compound; space group; case; experimental value; method; remark; result
ScSeF; C2/m; -; -; SevenNet-0+D3(BJ) (machine-learned potential); -; "shear modulus (VRH average) 20.30 GPa; Hill Young's modulus EH 55.29 GPa; isotropic Poisson ratio (VRH) 0.361"
Pb2ZnMg3S4Se2; P1; -; -; PET-OMAD-S (machine-learned potential); -; average volume per atom 25.9 Å³/atom
C5H5Cl3Hf; P21/m; at 1.5 gigapascals; -; HSE06+D3; -; conduction-band effective mass 2.18 m_e
TaS2; P-6m2; -; TaS2 (phase not stated): formation enthalpy -84.6 kcal/mol (298 K); HSE06+D3(BJ); doubtful: it includes the strain energy of another functional's geometry; formation enthalpy -1.24 eV atom⁻¹
face-centered cubic Zr; -; -; "Zr (P63/mmc): Young's modulus 92 GPa (polycrystal, 298 K, iodide crystal-bar Zr, static); Zr (hexagonal, P63/mmc): shear modulus 33 GPa"; rVV10; -; "DOS near EF (about ±0.4 eV) 1.518 states/eV per atom; shear modulus (VRH average) 33.00 GPa; Hill Young's modulus EH 88.52 GPa; elastic stiffness constant C11 149.2 GPa; elastic stiffness constant C12 47.65 GPa; elastic stiffness constant C13 81.78 GPa"
GaCo3; Pm-3m; -; -; DFT (PBEsol); -; "a-axis length 3.534 Å; ρ 9.275 g/cm^3; mean nearest-neighbour (NN) spacing 2.499 Å; minimum first-shell coordination distance d_min of Ga 2.499 Å; longest Ga bond length in the first coordination shell 2.499 Å"
Mo2Ca3O7; I4/mmm; -; -; DFT (LDA); doubtful: it includes the strain energy of another functional's geometry; formation enthalpy -2.84 eV atom⁻¹
InBa2SbP; P21/m; at 0.5 gigapascals; -; DFT (r2SCAN); -; average volume per atom 35.8 Å³/atom
Fe2PtNiN; P4/mmm; -; -; DFT (PBEsol); -; "μ_orb of the most magnetic element 0.033 μ_B; isotropic Poisson ratio (VRH) 0.320; aggregate compressional wave velocity VP 5.727 km/s; S-wave velocity of the polycrystalline material 2.946 km/s; ΘD (elastic) 443.0 K"
Ir3V; I4/mmm; -; -; PBEsol+DMFT; -; "maximum long-time d-shell magnetic moment in the paramagnetic phase 0.201 μ_B; maximum equal-time d-shell moment 1.823 μ_B; mass enhancement factor 1.121"
Ag2HgSnS2Se2; C2; -; -; DFT (r2SCAN); -; average volume per atom 26.4 Å³/atom
IrCo4; I4/m; -; -; DFT (r2SCAN); -; calculated VBM–CBM gap 0.00 eV